{"formula": "tetragonal Hf₂MnFeRu₄", "sg": "I4/mmm, tetragonal", "xc": "PET-OMat-S (machine-learned potential)", "formation enthalpy [eV/atom]": -0.30}
{"formula": "hexagonal Ag₃In₂Ge", "sg": "P6/mmm, hexagonal", "xc": "r2SCAN", "formation enthalpy [eV/atom]": 0.17}
{"formula": "tetragonal Hf₂RhNi", "sg": "P4/mmm, tetragonal", "xc": "optB86b-vdW", "formation enthalpy [eV/atom]": -0.64}
{"formula": "trigonal TaMo₃C₂N₂", "sg": "P3m1, trigonal", "xc": "MS0", "remark": "doubtful: it includes the strain energy of another functional's geometry", "formation enthalpy [eV/atom]": -0.20}
{"formula": "monoclinic Zr₃S₄Se₂", "sg": "Cm, monoclinic", "xc": "r2SCAN", "remark": "doubtful: it includes the strain energy of another functional's geometry", "formation enthalpy [eV/atom]": -1.74}
{"formula": "cubic NbPtGa", "sg": "F4̄3m, cubic", "xc": "RPA@r2SCAN", "formation enthalpy [eV/atom]": -0.63}
{"formula": "In4NP2Bi", "sg": "P3m1", "xc": "r2SCAN", "formation enthalpy [eV/atom]": 0.00}
{"formula": "Heusler NbCo₂Al", "sg": "Fm3̄m, cubic", "xc": "HSE06", "formation enthalpy [eV/atom]": -0.54}
{"formula": "monoclinic La₄Ga₄SeS", "sg": "C2/m, monoclinic", "xc": "SevenNet-l3i5 (machine-learned potential)", "formation enthalpy [eV/atom]": -1.28}
{"formula": "monoclinic Y₆Ge₃Se₂S", "sg": "C2/m, monoclinic", "xc": "PET-OMAD-S (machine-learned potential)", "formation enthalpy [eV/atom]": -1.50}
{"formula": "monoclinic PbCd₄TeSe₄", "sg": "Cm, monoclinic", "xc": "PBEsol", "formation enthalpy [eV/atom]": -0.46}
{"formula": "tetragonal LaIrSiC", "sg": "P4/nmm, tetragonal", "xc": "r2SCAN", "formation enthalpy [eV/atom]": -0.78}
{"formula": "monoclinic Cs₂Al₂Sb₂S", "sg": "C2/m, monoclinic", "xc": "PBEsol+D3(BJ)", "formation enthalpy [eV/atom]": -0.67}
{"formula": "monoclinic Ba₂C₂Te", "sg": "C2/m, monoclinic", "xc": "PBEsol", "formation enthalpy [eV/atom]": -0.63}
{"formula": "monoclinic TeCl", "sg": "C2/m, monoclinic", "xc": "LDA", "formation enthalpy [eV/atom]": -0.47}
{"formula": "tetragonal Mg₂NbZn₃", "sg": "P4/mmm, tetragonal", "xc": "MACE-MPA-0 (machine-learned potential)", "remark": "doubtful: it relaxed to a cell whose proportions differ from the given one's by over 8%", "formation enthalpy [eV/atom]": -0.05}
{"formula": "MgAg2GeS4", "sg": "I-42m", "xc": "PET-OMAD-S (machine-learned potential)", "formation enthalpy [eV/atom]": -0.54}
{"formula": "tetragonal Ti₃C₂N", "sg": "I4/mmm, tetragonal", "xc": "HSE06", "formation enthalpy [eV/atom]": -1.34}
{"formula": "Ca3BN3", "sg": "P4/mmm", "xc": "PBEsol", "formation enthalpy [eV/atom]": -1.16}
{"formula": "monoclinic In₂PAs", "sg": "C2/m, monoclinic", "xc": "TM", "remark": "doubtful: it includes the strain energy of another functional's geometry", "formation enthalpy [eV/atom]": -0.03}
{"formula": "tetragonal Au₂Cu", "sg": "I4/mcm, tetragonal", "xc": "HSE06", "remark": "doubtful: it includes the strain energy of another functional's geometry", "formation enthalpy [eV/atom]": 0.04}
{"formula": "tetragonal ScAgTe₂", "sg": "P4̄2₁m, tetragonal", "xc": "AM05", "formation enthalpy [eV/atom]": -0.77}
{"formula": "trigonal HgB₂Si₈N₈", "sg": "P3̄m1, trigonal", "xc": "PBEsol+D3(BJ)", "formation enthalpy [eV/atom]": 1.11}
{"formula": "CaMgSn2O6", "sg": "R3", "xc": "r2SCAN+D3(BJ)", "formation enthalpy [eV/atom]": -2.45}
{"formula": "hexagonal LaCuSb", "sg": "P6₃/mmc, hexagonal", "xc": "MACE-MPA-0 (machine-learned potential)", "formation enthalpy [eV/atom]": -0.79}
{"formula": "InAl4SbAs4", "sg": "R3m", "xc": "vdW-DF3-opt1", "formation enthalpy [eV/atom]": -0.35}
{"formula": "PdZn3N", "sg": "Pm-3m", "xc": "SevenNet-l3i5 (machine-learned potential)", "formation enthalpy [eV/atom]": -0.07}
{"formula": "orthorhombic MgLi₂SiSe₄", "sg": "Pmn2₁, orthorhombic", "xc": "HSE06", "formation enthalpy [eV/atom]": -1.11}
{"formula": "trigonal Pd₂AgSn₂", "sg": "P3̄m1, trigonal", "xc": "PET-OMAD-S (machine-learned potential)", "formation enthalpy [eV/atom]": -0.40}
{"formula": "orthorhombic Cu₂ZnSnS₂Se₂", "sg": "Fmm2, orthorhombic", "xc": "PBEsol", "formation enthalpy [eV/atom]": -0.42}
{"formula": "monoclinic Sc₃Al₃P₂O₆", "sg": "C2/m, monoclinic", "xc": "r2SCAN+D3(BJ)-ATM", "formation enthalpy [eV/atom]": -2.58}
{"formula": "tetragonal In₄CN₂O", "sg": "I4̄2m, tetragonal", "xc": "PBEsol", "formation enthalpy [eV/atom]": -0.10}